Simulation summary

With r2SCAN+rVV10, we obtain for the reaction Hf(NMe2)4 → C8H23HfN4* + H* (by C-H scission; Hf(NMe2)4 = tetrakis(dimethylamido)hafnium) at a full inhibitor layer of benzaldehyde (bound by benzaldehyde → C7H5O* + ½ H2; 2.5 per nm²), less one molecule per cell, on clean Ru(0001) (A = 1.57 nm² per cell) a transition-state C–H distance (reacting atoms) of 1.48 Å, a transition-state H–Ru distance (reacting atoms) of 1.72 Å and a transition-state C–Ru distance (reacting atoms) of 2.33 Å. With r2SCAN+rVV10, we obtain for the reaction Hf(NMe2)4 → C8H23HfN4* + H* (by C-H scission; Hf(NMe2)4 = tetrakis(dimethylamido)hafnium) at a full inhibitor layer of pyrrole (bound by pyrrole → C4H4N* + ½ H2; 4.7 per nm²) on clean W(110) (A = 1.48 nm² per cell) (remark: an unconfirmed saddle) a transition-state C–H distance (reacting atoms) of 1.83 Å, a transition-state H–W distance (reacting atoms) of 1.99 Å and a transition-state C–W distance (reacting atoms) of 3.57 Å.